Computed values

crystal; space group; system; functional; result
tetragonal RbKMg2F6; P4/mmm, No. 123; neutral fluorine vacancy (site 1 of 3), simulation box of 30 atoms; LDA; "net spin magnetization integrated over the cell 0.996 μ_B; largest local spin magnetic moment μ_spin 0.503 μ_B"
cubic In3GaAs4; P-43m, No. 215; -; PW91; calculated E_gap (HOMO-LUMO) 0.000 eV